At the r2SCAN+D3(BJ)-ATM level, a ZrSc3(0001) slab (space group P63/mmc) (10.1 Å film) shows an E_surf of 1.6 J m⁻². At the MEAM (force field) level, a Ni6Fe5Cr(1 0 0) slab (space group C2/m) (18.2 Å film) shows an E_surf of 1.9 J m⁻².